With rev-vdW-DF2, we obtain for Ir(EtCp)(cod) adsorbed on Ir(211) precovered with 7.7 NH per nm² (1.82 nm² cell, cod: 1,5-cyclooctadiene) (remark: an adsorbed state may be short-lived) a total net Bader charge summed over the adsorbate atoms of -0.04 e, an adsorption-induced work function change of 0.15 eV and a harmonic ν_max of the adsorbate of 3151 1/cm. Calculations on CH3CH2CH2C adsorbed on the Rh(100) surface with rev-vdW-DF2 yield a total net Bader charge summed over the adsorbate atoms of -0.32 e, an adsorption-induced work function change at a coverage of one adsorbate per 1.16 nm² of -0.52 eV and a harmonic ν_max of the adsorbate of 3011 1/cm. With r2SCAN+rVV10, we obtain for HfCp(NMe2)3 adsorbed on bare GaAs(110) (molecular adsorbate, areal density 0.74 nm⁻²) a q_ads (Bader, net) of 0.10 e and an adsorption-induced change in vacuum level, ΔE_vac of -1.17 eV. With r2SCAN+rVV10, we obtain for GaMe3 adsorbed on GaN(0001), with three Cl for every four top Ga atoms (molecular adsorbate, areal density 0.95 nm⁻²) (remark: partly dissociated, with a bond stretched by over 18%; the slab has an unscreened polarization field; at best metastable, as a reacted form is lower in r2SCAN+rVV10; a bond of the surface opens) a q_ads (Bader, net) of 0.32 e and an adsorption-induced change in vacuum level, ΔE_vac of -0.75 eV. Calculations on CH3O adsorbate on Ru(0001) predosed with 1.3 dmbd per square nanometre (1.59 nm² cell, dmbd: 2,3-dimethylbutadiene) with rev-vdW-DF2 yield a total net Bader charge summed over the adsorbate atoms of -0.51 e, an adsorption-induced work function change of -0.16 eV and a harmonic ν_max of the adsorbate of 2982 1/cm. With rev-vdW-DF2, we obtain for H2O(ads) on Mo(321) with an initial acetylacetonate coverage of 1.8 per nm² (1.67 nm² cell, acac: acetylacetonate) (remark: the layer has a lower arrangement that the search missed) a total net Bader charge summed over the adsorbate atoms of 0.02 e, an adsorption-induced work function change of 0.19 eV and a harmonic ν_max of the adsorbate of 3648 1/cm. With rev-vdW-DF2, we obtain for Nb(CH3)3Cl2 adsorbed on a silicon-terminated NbSi2(10-12) slab precovered with 9.8 hydrogen atoms per nm² (1.53 nm² surface supercell) (remark: the layer rearranges into a higher form than its reference, and a lower one may exist) a total net Bader charge summed over the adsorbate atoms of -1.16 e, an adsorption-induced work function change of 0.19 eV and a harmonic ν_max of the adsorbate of 3035 1/cm. With r2SCAN+rVV10, we obtain for Si(OEt)4 adsorbed on a free monolayer of WS2 (molecular adsorbate, areal density 0.72 nm⁻²) a q_ads (Bader, net) of -0.01 e and an adsorption-induced change in vacuum level, ΔE_vac of -0.26 eV. Calculations on adsorbed MoI4 on the Si-terminated tetragonal-phase MoSi2(112) slab with a preadsorbed N(CH3)2 coverage of 4.0 nm⁻² (1.24 nm² surface supercell) with rev-vdW-DF2 (remark: it may split as it lands) yield a total net Bader charge summed over the adsorbate atoms of -0.23 e, an adsorption-induced work function change of 0.84 eV and a harmonic ν_max of the adsorbate of 249 1/cm. Calculations on CH(ads) on (Al,Rh)-terminated RhAl(110) with Al(CH3)(ads) already present at 5.9 nm⁻² (1.01 nm² surface supercell) with rev-vdW-DF2 (remark: an adsorbed state may be short-lived) yield a total net Bader charge summed over the adsorbate atoms of -1.06 e, an adsorption-induced work function change of -0.03 eV and a harmonic ν_max of the adsorbate of 3021 1/cm. With rev-vdW-DF2, we obtain for adsorbed CH2C(C)CH2 on Al-terminated Ni2Al3(10-11) a total net Bader charge summed over the adsorbate atoms of -2.95 e, an adsorption-induced work function change at a coverage of one adsorbate per 1.21 nm² of 0.01 eV and a harmonic ν_max of the adsorbate of 3086 1/cm. Calculations on Br(ads) on Al3Ta(110) (Al termination, I precoverage 2.9 nm⁻²) (1.4 nm² surface supercell) with rev-vdW-DF2 yield a total net Bader charge summed over the adsorbate atoms of -0.79 e, an adsorption-induced work function change of 0.09 eV and a harmonic ν_max of the adsorbate of 145 1/cm. Calculations on ZrCl4 adsorbate on Ge(111) with a complete Ge–Cl termination layer (molecular adsorbate, areal density 0.80 nm⁻²) with r2SCAN+rVV10 yield a q_ads (Bader, net) of 0.01 e and an adsorption-induced change in vacuum level, ΔE_vac of 0.03 eV. Calculations on C2H4 on hydroxylated m-HfO2(-111) (2.3 terminal OH, 2.3 bridging OH, 2.3 H2O per nm²) (molecular adsorbate, areal density 0.76 nm⁻²) with r2SCAN+rVV10 yield a q_ads (Bader, net) of 0.02 e and an adsorption-induced change in vacuum level, ΔE_vac of -0.10 eV. Calculations on SiF2N(CH3)2/C54-TiSi2(131) (Si/Ti-terminated, axis convention a < b < c) with rev-vdW-DF2 yield a total net Bader charge summed over the adsorbate atoms of -0.45 e, an adsorption-induced work function change at a coverage of one adsorbate per 1.11 nm² of -0.11 eV and a harmonic ν_max of the adsorbate of 3016 1/cm. With r2SCAN+rVV10, we obtain for SiH3(NMe2) adsorbed on hydroxylated tetragonal SrTiO3(001), SrO-ended, with 3.3 OH that bridge two Sr and 3.3 lattice OH per nm² (molecular adsorbate, areal density 0.83 nm⁻²) (remark: the real surface's reconstruction is left out; the surface is metastable, as it has a lower form; a bond of the surface opens) a q_ads (Bader, net) of 0.03 e and an adsorption-induced change in vacuum level, ΔE_vac of 0.87 eV.